DFT results

crystal	system	theory	remark	free-surface segregation energy from a substitutional site in bulk Cu (negative if bound) (solute left where the cleavage finds it) [eV]
Ru solute atom at the [001] symmetric tilt Σ5 (210) grain boundary in face-centred cubic Cu	areal solute density 1/0.86 nm⁻²	r2SCAN	not checked against measurements	0.79